Computed values

* In2AlGa5N2As6 [Cm]: PBEsol0 calculated Eg 0.00 eV
* rock-salt tantalum monocarbide(001) [Fm3̄m], 4.5 Å thick layer: MS2 (remark: doubtful: it includes the strain energy of another functional's geometry) surface energy γ 1.99 J m⁻² [observed: TaC (phase not stated): mean surface energy 1.29 J/m² (1373 K)]